monoclinic Al₆Ga₂P₇N (Cm, monoclinic) was studied in PBE, where its mean separation ⟨d⟩ between nitrogen and its 4 closest neighbors equals 2.027 angstrom and its mean separation ⟨d⟩ between phosphorus and its 4 closest neighbors equals 2.374 angstrom.

Within PBE, monoclinic Ca₂Mg₄As₃N (Cm, monoclinic) is found to have a mean separation ⟨d⟩ between nitrogen and its 4 closest neighbors of 2.216 angstrom and a mean separation ⟨d⟩ between arsenic and its 4 closest neighbors of 2.685 angstrom.

Within PBE, monoclinic InGaAl₂N₄ (Pm, monoclinic) is found to have a mean separation ⟨d⟩ between nitrogen and its 4 closest neighbors of 1.997 angstrom.

Within PBE, monoclinic In₂Ga₄AsN₅ (Cm, monoclinic) is found to have a mean separation ⟨d⟩ between nitrogen and its 4 closest neighbors of 2.092 angstrom and a mean separation ⟨d⟩ between arsenic and its 4 closest neighbors of 2.380 angstrom.

Within r²SCAN, triclinic AlIn₅PNAs₃Sb (P1, triclinic) is found to have a mean separation ⟨d⟩ between nitrogen and its 4 closest neighbors of 2.212 angstrom.

monoclinic InGa₂AlAs₃N (Cm, monoclinic) was studied in r²SCAN, where its mean separation ⟨d⟩ between nitrogen and its 4 closest neighbors equals 2.134 angstrom and its mean separation ⟨d⟩ between arsenic and its 4 closest neighbors equals 2.468 angstrom.

Ga5AlP3N3 (Cm) was studied in PBEsol, where its mean separation ⟨d⟩ between nitrogen and its 4 closest neighbors equals 2.004 angstrom and its mean separation ⟨d⟩ between phosphorus and its 4 closest neighbors equals 2.307 angstrom.

Within PBE, monoclinic InGa₃Al₂As₄N₂ (Cm, monoclinic) is found to have a mean separation ⟨d⟩ between nitrogen and its 4 closest neighbors of 2.072 angstrom and a mean separation ⟨d⟩ between arsenic and its 4 closest neighbors of 2.492 angstrom.

Ga3AlN4 (Pm) was studied in PBEsol, where its mean separation ⟨d⟩ between nitrogen and its 4 closest neighbors equals 1.934 angstrom.